Computed values

GGA-PBEsol run on LiTiWO5 (space group Amm2) finished: longest O bond length in the first coordination shell = 2.128 Å
GGA-PBE run on SiGeO4 (space group Cmmm), +3% uniaxial strain along [001] finished: longest O bond length in the first coordination shell = 1.932 Å, mean lateral strain ε_lat = -0.977 %
GGA-PBEsol run on zinc indate (space group Pnma, orthorhombic), at 4.5 GPa finished: longest O bond length in the first coordination shell = 2.228 Å, volume change = -3.895 %
r²SCAN+D3(BJ) run on O8 Sn7 Zn1 (space group Pmm2, orthorhombic), -1.5% biaxial strain in the (001) plane finished: longest O bond length in the first coordination shell = 2.233 Å, lattice strain Δd/d_0 of the (001) planes = 0.904 %
GGA-PBEsol run on Ba1 O6 Sr1 Zr2 (space group Pmm2, orthorhombic), +1.5% uniaxial strain along [001] finished: longest O bond length in the first coordination shell = 2.201 Å, mean lateral strain ε_lat = -0.355 %
PBE+D3(BJ) run on niobium(V) oxide (space group P2₁/m, monoclinic), -2.4% uniaxial strain along [100] finished: longest O bond length in the first coordination shell = 2.196 Å, mean lateral strain ε_lat = 0.681 %